Simulation summary

r²SCAN gives In2Ni9La (#127) an In 5s electron count per atom (filled states) of 1.2, an EF-referenced center of mass of the occupied In 5s partial DOS of -6.60 eV, an In 5p electron count per atom (filled states) of 2.4 and an EF-referenced center of mass of the occupied In 5p partial DOS of -3.87 eV.

r²SCAN predicts that CuPd2Ta (#139) has an average interband contribution to Im(ε) in the 800–2500 nm range of 29.

r²SCAN gives GaAgTi4C2 (#194) an absorption cross section per unit volume of a small sphere in water from 400 to 700 nm of 15 μm²/μm³ and an absorption cross section per unit volume of a small sphere in water from 700 to 1350 nm of 6.7 μm²/μm³.

r2SCAN+rVV10 gives C25H34O3 (#1) a bulk modulus B of 11 GPa.

r²SCAN predicts that InLa2CaC (#123) has a R(450 nm) of 46 %, a R(550 nm) of 48 %, a R(633 nm) of 44 % and a R(650 nm) of 43 %.

HSE predicts that Ta2NiO6 (#150) has a calculated band gap Eg of 4.4 eV.

r²SCAN gives Al4AuIrSr2 (#38) a Sr 4d contribution to N(EF) in states per eV per Sr atom of 0.48, an Ir 5d contribution to N(EF) in states per eV per Ir atom of 0.38, an Au 5d contribution to N(EF) in states per eV per Au atom of 0.066 and an Al 3p contribution to N(EF) in states per eV per Al atom of 0.42.

r²SCAN gives Pt6IrCo5 (#71) a worst-axis resistivity scaling figure of merit ρ0 × λ of 17.8 ×10⁻¹⁶ Ω m² and a spin polarization of the current of 39 %.

r²SCAN predicts that Sn2ZnPd4Ca (#166) has an interband imaginary permittivity ε″ at 3 eV of 7.8 and an interband imaginary permittivity ε″ at 5 eV of 5.6.

r2SCAN+U gives MnKF6 (#2) a μ_Mn of 1.89 μB.

r2SCAN+rVV10 predicts that rhombohedral Sb (#166) has an interband imaginary permittivity ε″ at 3 eV of 12 and an interband imaginary permittivity ε″ at 5 eV of 4.8.

r2SCAN+rVV10 predicts that YBa3Sb3 (#15) has an average Bader volume of Ba of 31.0 Å^3, an average Bader volume of Y of 18.9 Å^3 and an average Bader volume of Sb of 52.7 Å^3.

r²SCAN gives Zr3CP (#63) a bulk modulus B of 165 GPa.

HSE predicts that Au2LaO4 (#88) has a magnitude of the largest Au magnetic moment within atomic spheres of 0.49 μB and a magnitude of the largest O magnetic moment within atomic spheres of 0.12 μB.

r²SCAN predicts that HfTmF7 (#4) has a Tm 5d electron count per atom (filled states) of 0.9, a normalized first moment of the occupied Tm 5d projected density of states about the VBM of -2.58 eV, a Hf 5d electron count per atom (filled states) of 1.4, a normalized first moment of the occupied Hf 5d projected density of states about the VBM of -2.89 eV, a F 2p electron count per atom (filled states) of 5.6 and a normalized first moment of the occupied F 2p projected density of states about the VBM of -1.77 eV.

r2SCAN+rVV10 gives ZnMgLa2Te5 (#36) a bulk modulus B of 53 GPa.

r²SCAN predicts that InSeO3F (#11) has a hole effective mass along a* of 0.76 m_0, a c-axis hole mass mh,c of 4.7 m_0 and a mh* (∥ b) of 6.2 m_0.

r²SCAN gives Ga3Pt12Ti (#123) a Ti 3d electron count per atom (filled states) of 2.8, an EF-referenced center of mass of the occupied Ti 3d partial DOS of -3.13 eV, a Pt 5d electron count per atom (filled states) of 8.9, an EF-referenced center of mass of the occupied Pt 5d partial DOS of -3.58 eV, a Ga 4s electron count per atom (filled states) of 1.3 and an EF-referenced center of mass of the occupied Ga 4s partial DOS of -6.85 eV.

r2SCAN+rVV10 gives La6As2Te3S (#12) an EF-referenced center of mass of the occupied As 4p partial DOS of -2.67 eV, a Te 5s electron count per atom (filled states) of 1.6, an EF-referenced center of mass of the occupied Te 5s partial DOS of -11.96 eV, a Te 5p electron count per atom (filled states) of 4.4, an EF-referenced center of mass of the occupied Te 5p partial DOS of -3.66 eV and a S 3p electron count per atom (filled states) of 4.5.

r²SCAN gives orthorhombic PbCsBr3 a r²SCAN bandgap excluding SOC of 3.28 eV.

r2SCAN+rVV10 gives Ba2ThUS6 (P21/c) a distance between the nearest uranium and sulfur atoms of 2.69 angstrom, a distance between the nearest thorium and sulfur atoms of 2.75 angstrom and a distance between the nearest barium and sulfur atoms of 3.14 angstrom.

r²SCAN gives MnMg2GdH8 (#164) a mean combined spin moment of each Gd atom and the polarization it induces of 7 μB.

r2SCAN+U gives V3O5F (#10) an average V Bader charge of 2.16 e, an average O Bader charge of -1.14 e and an average F Bader charge of -0.77 e.

r2SCAN+U shifted to the HSE06 gap gives LaFeO3 (P4mm) a threshold energy for direct absorption of 1 per micrometer of 3.83 eV, a calculated optical absorption onset relative to Eg of 0.12 eV, a threshold energy for direct absorption of 10 per micrometer of 3.89 eV, an α at 589 nm (direct transitions only) of 0.00 per μm and an ideal solar cell efficiency η (thickness L = 0.5 μm, direct absorption) of 0.2 %.

r²SCAN gives h-BN-type ZnO a G-modulus of 44.8 GPa, a modulus of elasticity of 123 GPa, a Poisson's ratio σ of 0.37, a theoretical density of 5.97 g/cc, a bulk modulus B of 149 GPa and an elastic anisotropy index Aᵁ of 0.62. When ZnO (P63mc) is measured, the shear modulus is 47 GPa, the Young's modulus is 129 GPa (approximate, value used for microwire) and the Poisson's ratio is 0.348 (ceramic, 298 K, 1.8% porosity). When ZnO (hexagonal, P63mc) is measured, the bulk modulus is 143.5 GPa (single crystal, 293 K, Reuss value from single-crystal elastic constants). When ZnO (zincite, P63mc) is measured, the density is 5.6 g/cm³ (synthetic).

r2SCAN+rVV10 predicts that C13H9CuN3O3S2 (#2) has an electric field gradient (EFG) Vzz at copper nuclei of -9.93 ×10²¹ V/m², a η of the EFG at Cu of 0.94, a magnitude of the Cu quadrupole coupling constant of 52.8 MHz and a maximum copper nuclear quadrupole resonance (NQR) frequency of 30.0 MHz.

r²SCAN gives InRh2Y3 (#123) a bulk modulus B of 88 GPa.

r2SCAN+rVV10 gives LuPo (Fm-3m) a DOS(EF) (with SOC) of 0.66 per eV per atom.

r2SCAN+U shifted to the HSE06 gap predicts that MnAg2F5 (#15) has a refractive index n in the crystallographic c direction at λ = 589 nm of 1.66, a refractive index along the b axis at 589 nm of 1.76 and a refractive index at 589 nm normal to the bc plane of 1.77.

r2SCAN+rVV10 predicts that Na2SeI6 (R-3) has an average electron effective mass of 1.60 m_0.

r²SCAN predicts that Sc6Ge5 (#72) has an average interband contribution to Im(ε) in the 800–2500 nm range of 28.

r²SCAN predicts that MnTi2Se2S2 (C2/m) has a saturation magnetic polarisation Js of 0.26 T and a spin polarization at EF of -98 %.